Calculated properties

Within PBEsol, Ta replacing Pb (Ta(Pb)) in PbO2 (#62) (1 out of 8) is found to have a ΔE_sub of -7.18 eV.
Cl substituting for P (next to 6 Cr and 3 Nb) in NbCrP (P31m) (1 in 9) was studied in AM05 (remark: doubtful: it includes the strain energy of another functional's geometry), where its ΔE_sub equals 4.04 eV.
Within r²SCAN, Cu replacing Au (Cu(Au)) (next to 11 Au, 1 Pt and 1 Sr) in Au11PtSr (#2) (1 out of 22) is found to have a ΔE_sub of 0.18 eV.
Pb substituting for Mo (next to 4 Nb and 4 Ta) in TaNb3Mo4 (Pmmm) (1 in 16) was studied in AM05 (remark: doubtful: it includes the strain energy of another functional's geometry), where its ΔE_sub equals 1.96 eV.
B replacing Pt (B(Pt)) (site 1 of 3) in PtS (#84) (1 out of 16) was studied in MS-PBEl (remark: doubtful: it includes the strain energy of another functional's geometry), where its ΔE_sub equals 2.71 eV.
Pb replacing Ge (Pb(Ge)) in rutile GeO2 (#136) (1 out of 8) was studied in r2SCAN+rVV10, where its ΔE_sub equals 3.98 eV.
Pd replacing Ni (Pd(Ni)) (site 2 of 2) in SnInNi6 (#187) (1 out of 18) was studied in HSE06 (remark: doubtful: it includes the strain energy of another functional's geometry), where its ΔE_sub equals -0.49 eV.
Os replacing Fe (Os(Fe)) in Rh4Fe (#139) (1 out of 5) was studied in PET-OMat-S (machine-learned potential) (remark: not the ground state), where its ΔE_sub equals 0.20 eV.
Ni substituting for Au in Au2Cu3 (P4/m) (1 in 12) was studied in r²SCAN, where its ΔE_sub equals 0.33 eV.
Within SevenNet-l3i5 (machine-learned potential), Al replacing Ge (Al(Ge)) in FeCu2GeSe4 (#42) (1 out of 4) is found to have a ΔE_sub of -1.46 eV.
Li substituting for Pd (next to 8 Pd and 4 Pt) in Pt2Pd3 (I4/mmm) (1 in 15) was studied in r2SCAN+SOC (remark: doubtful: it includes the strain energy of another functional's geometry), where its ΔE_sub equals -1.17 eV.
Within AM05, W replacing Cr (W(Cr)) (site 1 of 2) in Cr3C2 (#63) (1 out of 18) (remark: doubtful: it includes the strain energy of another functional's geometry) is found to have a ΔE_sub of 0.87 eV.